Calculations on ordered Sn₀.₅Si₀.₅(100) surface [I4̄m2] (16.1 Å thin film) with DFT (PBE) yield a surface energy of 0.56 J m⁻².